## low-density non-crystalline InGaZnO₄ (mass density 5.24 g/cm³), Ga atom (neighbours O at 1.88, 1.90 and 1.92 Å; H at 1.58 Å; nearest metal In at 3.05 Å; 1.58 Å from the defect) at an O vacancy holding one H (charge +1; as H on metal; the missing O was bonded to 2 Ga and 1 Zn; nearest metals Ga at 1.8 Å, Ga at 2.1 Å, Zn at 2.7 Å, In at 3.6 Å and In at 3.9 Å)
LAK ΔSCF on r²SCAN geometries results
remark: not checked against measurements; a learned potential made the glass; without the cell's charged background, about 0.2 eV higher per unit of positive charge
core-level Ga 2p binding-energy shift (relative to its element's mean in the defect-free film): 0.64 eV

## methylated amorphous SiO2 (a model of SiOCH), with 2.8 Si-CH3 and 1.4 OH per nm², WCl5 adsorbed, 1.45 nm² cell, gas at 10 Pa
transition-state theory on r²SCAN+rVV10 results
remark: not checked against measurements; one patch of a glass that a learned potential made; the slab may have a lower form
log10 of the equilibrium fractional coverage by the intact molecule, ignoring reactions (250 °C): -5.7

## RuF₅* + Al* → RuF₄* + AlF* on Al-terminated RuAl(100)
RPBE//rev-vdW-DF2 results
remark: this method puts whole depositions too far uphill
reaction energy (each species adsorbed separately): -1.69 eV

## H-covered Si(001)-2×1, strained by −1.5% in its plane, reaction SiH4(g) + H* → SiH3* + H2(g) (exchange with a surface group; the molecule's Si atom gives one of its own H atoms to the leaving group, and takes the surface's) at a surface Si atom, 2.29 nm² cell
transition-state theory on rev-vdW-DF2//r²SCAN+rVV10 results
remark: not checked against measurements
log10 of the rate of crossing the barrier in s⁻¹ (from the gas at 1 Torr, per free site, 400 °C): -10.3
log10 of the rate of crossing the barrier in s⁻¹ (from the gas at 1 Torr, per free site, 600 °C): -6.6
log10 of the rate of crossing the barrier in s⁻¹ (from the gas at 1 Torr, per free site, 800 °C): -4.2
log10 of the rate of crossing the barrier in s⁻¹ (from the gas at 1 Torr, per free site, 1000 °C): -2.5